First-principles data

## rhombohedral Ga2Al5P4As3 (R3m), neutral aluminum antisite on the arsenic site (Al_As) (site 1 of 3), 42-atom supercell, elemental reference states
r2SCAN+rVV10 results
formation energy E_f: 3.87 eV

## rhombohedral SrPtCuZn (R3m), neutral zinc antisite on the platinum site (Zn_Pt), 32-atom supercell, elemental reference states
DFT-HSE06 results
remark: doubtful: it includes the strain energy of another functional's geometry
formation energy E_f: 1.45 eV